Simulation summary

## AlInZnS4 (I-4, #82), lattice fixed to that of ZnGaAlS4
HISS results
calculated E_g^dir: 4.043 eV

## Cs2RbP (Fm-3m, #225)
DFT-PBEsol results
cell volume per atom: 37.5 Å3/atom

## Ni2PtCoFe2 (P4mm, #99), under biaxial strain of -2.4% in the (110) plane, other dimensions fixed
PET-OMat-S (machine-learned potential) results
strain-induced change in total energy: 16.38 meV atom⁻¹
avg. in-plane stress (+ = tension): -8.697 GPa

## SnCoLiNaO4 (P2/m, #10)
DFT-HSE06 results
cell volume per atom: 10.9 Å3/atom

## Al3Cu2Rh (P-3m1, #164)
PET-MAD-S 1.6 (machine-learned potential) results
Hill-averaged shear modulus G_H: 65.59 GPa
VRH Young's modulus: 170.1 GPa
single-crystal elastic constant C11: 256.2 GPa
single-crystal elastic constant C12: 96.36 GPa
single-crystal elastic constant C13: 62.39 GPa
single-crystal elastic constant C33: 297.9 GPa

## FeLaSr (Cmcm, #63)
DFT-PBEsol results
wavenumber of the lowest-lying optical phonon at the Brillouin zone centre (negative if imaginary): 44.01 cm⁻¹

## Li2SnGeSeS3 (Cm)
mBJ results
reciprocal of the direction-averaged inverse hole effective mass: 0.662 m_0

## WCa2O5 (C2, #5)
DFT-r2SCAN results
calculated band gap: 3.95 eV

## MoTa7 (Cmmm, #65), biaxial ε_∥ = -1.6%, (010) plane
DFT-PBEsol results
cell volume per atom: 17.1 Å3/atom

## Ta2ZrVGe2 (I4mm, #107)
DFT-HSE06 results
cell volume per atom: 17.4 Å3/atom

## WO2 (Fm-3m, #225)
MS2 results
D(E) averaged from about 0.2 eV below to about 0.2 eV above E_F: 1.494 states/eV per atom
Fermi-surface average of v_F: 1.995 10⁵ m/s

## MoWSiGe3 (Cm, #8), uniaxial [100] strain of +1%, laterally clamped
DFT-HSE06 results
calculated band gap: 0.00 eV